DFT results

- distorted bare cubic TaN(100) surface, reaction aniline → NHPh* + H* (by N-H scission, with the H going to the surface's N), 1.54 nm² cell, gas at 10 Pa: transition-state theory on optB88-vdW//r²SCAN+rVV10 (remark: r2SCAN+rVV10 missed its lab check on sticking probabilities; a structure isn't fully relaxed; its electronic state is in doubt; the ideal slab's distortion is peculiar to this cell; with estimated vibrations) log10[k(250 °C)/s⁻¹] for the adsorbed precursor state reacting 2.3
- a-HfO2 with a surface OH coverage of 6.7 per nm², reaction O-H* + HfCl4 → O-HfCl3* + HCl at a full inhibitor layer of methanethiol (bound by MeSH + OH* → CH3S* + H2O; 3.3 per nm²), less one molecule per cell,, 1.19 nm² cell, gas at 10 Pa: transition-state theory on rev-vdW-DF2//r²SCAN+rVV10 (remark: not checked against measurements; from a constrained structure, not a true saddle; one patch of a glass that a learned potential made; with estimated vibrations) log10[k(250 °C)/s⁻¹] for the adsorbed precursor state reacting 3.8, decadic logarithm of the reaction probability per incident molecule at 250 °C -1.9
- amorphous MoO3 with an OH density of 4.1 nm⁻², as a model of native Mo oxide, reaction O-H* + Hf(MeCp)2Me2 → O-Hf(MeCp)Me2* + MeCpH (Hf(MeCp)2Me2 = dimethylbis(methylcyclopentadienyl)hafnium), 1.46 nm² cell, gas at 10 Pa: transition-state theory on rev-vdW-DF2//r²SCAN+rVV10 (remark: this method missed its lab check on sticking probabilities; an upper limit; from a constrained structure, not a true saddle; one patch of a glass that a learned potential made; with estimated vibrations) log10[k(250 °C)/s⁻¹] for the adsorbed precursor state reacting 4.0
- bare (110) face of molybdenum, reaction [C4H9S]* + Al(iBu)3 → iBu* + [C4H9S]Al(iBu)2 (Al(iBu)3 = triisobutylaluminium) at a full inhibitor layer of butanethiol (bound by BuSH → C4H9S* + ½ H2; 5.9 per nm²), less one molecule per cell,, 1.54 nm² cell, gas at 10 Pa: transition-state theory on optB88-vdW//r²SCAN+rVV10 (remark: not checked against measurements; a structure isn't fully relaxed; from a constrained structure, not a true saddle; with estimated vibrations) log10[k(250 °C)/s⁻¹] for the adsorbed precursor state reacting -30.1
- bare (0001) face of ruthenium, reaction [C8H20NSi]* + Hf(NMe2)4 → NMe2* + [C8H20NSi]Hf(NMe2)3* (Hf(NMe2)4 = tetrakis(dimethylamido)hafnium) at a full inhibitor layer of butyl(dimethylamino)dimethylsilane (bound by SiMe2(nBu)(NMe2) → SiC8H20N* + ½ H2; 1.9 per nm²), less one molecule per cell,, 1.57 nm² cell, gas at 10 Pa: transition-state theory on rev-vdW-DF2//r²SCAN+rVV10 (remark: not checked against measurements; from a constrained structure, not a true saddle; with estimated vibrations) log10[k(250 °C)/s⁻¹] for the adsorbed precursor state reacting -11.0
- 4H-SiC(0001) surface with each outermost Si atom capped by a single H, reaction Si-H* + MoF6 → Si-MoF5* + HF, 0.98 nm² cell, gas at 10 Pa: transition-state theory on optB88-vdW//r²SCAN+rVV10 (remark: r2SCAN+rVV10 missed its lab check on sticking probabilities; an electron probably moves on adsorption; its electronic state is in doubt; on the hexagonally stacked one of this polytype's two terraces; with estimated vibrations) log10[k(250 °C)/s⁻¹] for the adsorbed precursor state reacting -12.9
- Si0.5Ge0.5(100) surface with each dimer's Si bearing OH and its Ge bearing H, on alternate sides of the dimer row, reaction O-[C3H9Si]* + MoO2Cl2 → O-MoOCl2(O[C3H9Si])* at a full inhibitor layer of (dimethylamino)trimethylsilane (bound by SiMe3(NMe2) + H* → SiC3H9* + C2H7N; 3.3 per nm²), less one molecule per cell,, 1.22 nm² cell, gas at 10 Pa: transition-state theory on rev-vdW-DF2//r²SCAN+rVV10 (remark: not checked against measurements; one random arrangement of the alloy; with estimated vibrations) log10[k(400 °C)/s⁻¹] for the adsorbed precursor state reacting 0.6
- a-SiO2 with a surface OH coverage of 4.1 per nm², reaction CoCp(CO)2 → Co(C5H5)(CO)* + CO (CoCp(CO)2 = dicarbonyl(cyclopentadienyl)cobalt) at a full inhibitor layer of bis(dimethylamino)dimethylsilane (bound by SiMe2(NMe2)2 + H* → SiC4H12N* + C2H7N; 2.1 per nm²), less one molecule per cell,, 1.45 nm² cell, gas at 10 Pa: transition-state theory on optB88-vdW//r²SCAN+rVV10 (remark: not checked against measurements; one patch of a glass that a learned potential made; the reference layer relaxed to a lower form; the slab has a lower form; with estimated vibrations) log10[k(250 °C)/s⁻¹] for the adsorbed precursor state reacting -6.8
- clean TiN (100) facet, reaction InMe3 → InMe2* + Me* (InMe3 = trimethylindium) at a full inhibitor layer of butanethiol (bound by BuSH → C4H9S* + ½ H2; 5.6 per nm²), less one molecule per cell,, 1.78 nm² cell, gas at 10 Pa: transition-state theory on rev-vdW-DF2//r²SCAN+rVV10 (remark: not checked against measurements; from a constrained structure, not a true saddle; its electronic state is in doubt; the inhibitors move aside, over an unknown barrier; the reference layer relaxed to a lower form; the top may be a constrained point on the way into the layer; with estimated vibrations) log10[k(250 °C)/s⁻¹] for the adsorbed precursor state reacting 0.8
- bare (110) face of tungsten, reaction Si(OH)(OtBu)3 → Si(OH)(OtBu)2* + OtBu* (Si(OH)(OtBu)3 = tris(tert-butoxy)(hydroxy)silane) at a full inhibitor layer of (dimethylamino)trimethylsilane (bound by SiMe3(NMe2) → SiC5H14N* + ½ H2; 2.0 per nm²), 1.48 nm² cell, gas at 10 Pa: transition-state theory on rev-vdW-DF2//r²SCAN+rVV10 (remark: not checked against measurements; from a constrained structure, not a true saddle; the inhibitors move aside, over an unknown barrier; with estimated vibrations) log10[k(250 °C)/s⁻¹] for the adsorbed precursor state reacting -53.4
- amorphous WO3 with 4.1 OH per nm² (a model of tungsten's native oxide), carrying the product of O-H* + Mo(cht)(CO)3 → O-Mo(CO)3(cht·H)*, reaction Mo(CO)3(cht·H)* + H2 → MoH(CO)3(cht·H)* + H* (with that H on an atom that held the fragment), 1.46 nm² cell, gas at 10 Pa: transition-state theory on optB88-vdW//r²SCAN+rVV10 (remark: not checked against measurements; a lower path may exist; an unconfirmed saddle; one patch of a glass that a learned potential made; the precursor's own reaction is doubtful; with estimated vibrations) log10[k(250 °C)/s⁻¹] for the adsorbed precursor state reacting -1.7
- O-MoOCl3*-bearing amorphous Ta2O5 surface with 4.7 OH per nm², made by O-H* + MoOCl4 → O-MoOCl3* + HCl, reaction MoOCl3* + H2 → MoHCl3(OH)*, 1.27 nm² cell, gas at 10 Pa: transition-state theory on optB88-vdW//r²SCAN+rVV10 (remark: not checked against measurements; one patch of a glass that a learned potential made; the precursor's own reaction is doubtful; the slab has a lower form; with estimated vibrations) log10[k(250 °C)/s⁻¹] for the adsorbed precursor state reacting -8.6
- silicon (100)-(2×1) surface in which every dimer carries one NH2 group and one hydrogen atom (NH2 always on the same side of the row), reaction N-H* + MoO2Cl2 → N-MoOCl2(OH)*, 1.18 nm² cell, gas at 10 Pa: transition-state theory on HSE06-D3(BJ)//r²SCAN+rVV10 (remark: r2SCAN+rVV10 missed its lab check on sticking probabilities; a spin crossing wasn't calculated; other bonds change too; the saddle may be that of another motion) log10[k(250 °C)/s⁻¹] for the adsorbed precursor state reacting 7.0
- bare (0001) face of cobalt, reaction CoCp(CO)2 → Co(CO)2* + C5H5* (CoCp(CO)2 = dicarbonyl(cyclopentadienyl)cobalt) at a full inhibitor layer of acetylacetone (enol) (bound by Hacac → C5H7O2* + ½ H2; 2.7 per nm²), 1.47 nm² cell, gas at 10 Pa: transition-state theory on rev-vdW-DF2//r²SCAN+rVV10 (remark: not checked against measurements; a higher saddle may lie on the way; an unconfirmed saddle; the inhibitors move aside, over an unknown barrier; with estimated vibrations) log10[k(250 °C)/s⁻¹] for the adsorbed precursor state reacting -10.9
- bare (111) face of copper, reaction Ru(tmm)(CO)3 → Ru(tmm)(CO)2* + CO* (Ru(tmm)(CO)3 = tricarbonyl(trimethylenemethane)ruthenium) at a full inhibitor layer of imidazole (bound by imidazole → C3H3N2* + ½ H2; 6.1 per nm²), less one molecule per cell,, 1.48 nm² cell, gas at 10 Pa: transition-state theory on optB88-vdW//r²SCAN+rVV10 (remark: not checked against measurements; an unconfirmed saddle; with estimated vibrations) log10[k(250 °C)/s⁻¹] for the adsorbed precursor state reacting -5.3
- clean C54-TiSi2(001) surface, reaction [C5H7O2]* + Hf(NMe2)4 → NMe2* + [C5H7O2]Hf(NMe2)3* (Hf(NMe2)4 = tetrakis(dimethylamido)hafnium) at a full inhibitor layer of acetylacetone (enol) (bound by Hacac → C5H7O2* + H*; 2.6 per nm²), 1.57 nm² cell, gas at 10 Pa: transition-state theory on r²SCAN+rVV10 (remark: not checked against measurements; from a constrained structure, not a true saddle; the slab has a lower form; with estimated vibrations) log10[k(250 °C)/s⁻¹] for the adsorbed precursor state reacting -8.8
- clean NiAl (110) facet, reaction Hf(MeCp)2Me(OMe) → Hf(MeCp)2Me* + OMe* (Hf(MeCp)2Me(OMe) = methoxo(methyl)bis(methylcyclopentadienyl)hafnium), 0.92 nm² cell, gas at 10 Pa: transition-state theory on optB88-vdW//r²SCAN+rVV10 (remark: r2SCAN+rVV10 missed its lab check on sticking probabilities; a lower path may exist; crowded by its periodic images; with estimated vibrations) log10[k(250 °C)/s⁻¹] for the adsorbed precursor state reacting 0.7
- amorphous-like RuO2 layer on Ru(0001) with 3.8 surface OH per nm² (modelling Ru's native oxide), reaction O-H* + HfCl4 → O-HfCl3* + HCl at a full inhibitor layer of (dimethylamino)trimethylsilane (bound by SiMe3(NMe2) + H* → SiC3H9* + C2H7N; 2.5 per nm²), 1.57 nm² cell, gas at 10 Pa: transition-state theory on rev-vdW-DF2//r²SCAN+rVV10 (remark: not checked against measurements; from a constrained structure, not a true saddle; its electronic state is in doubt; one patch of a glass that a learned potential made; other bonds change too; the inhibitors move aside, over an unknown barrier; the top may be a constrained point on the way into the layer; with estimated vibrations) log10[k(250 °C)/s⁻¹] for the adsorbed precursor state reacting 0.8
- a-Al2O3 with a surface OH coverage of 7.2 per nm², reaction O-H* + MoO2Cl2 → O-MoO2Cl* + HCl at a full inhibitor layer of (dimethylamino)dimethyl(octyl)silane (bound by SiMe2(nOct)(NMe2) + H* → SiC10H23* + C2H7N; 2.7 per nm²), less one molecule per cell,, 1.11 nm² cell, gas at 10 Pa: transition-state theory on rev-vdW-DF2//r²SCAN+rVV10 (remark: not checked against measurements; from a constrained structure, not a true saddle; one patch of a glass that a learned potential made; the slab has a lower form; the top may be a constrained point on the way into the layer; with estimated vibrations) log10[k(400 °C)/s⁻¹] for the adsorbed precursor state reacting 8.6, decadic logarithm of the reaction probability per incident molecule at 400 °C -5.5
- native cobalt oxide, modelled as wurtzite CoO(0001) with 5.7 bridging OH/nm², reaction [C4H9O3P]H* + MoO2Cl2 → [C4H9O3P]MoOCl2(OH)* at a full inhibitor layer of butylphosphonic acid (bound by BuPO3H2 → PC4H10O3* + H*; 2.8 per nm²), 1.40 nm² cell, gas at 10 Pa: transition-state theory on rev-vdW-DF2//r²SCAN+rVV10 (remark: not checked against measurements; this method nearly closes the oxide's gap; with estimated vibrations) log10[k(400 °C)/s⁻¹] for the adsorbed precursor state reacting 12.4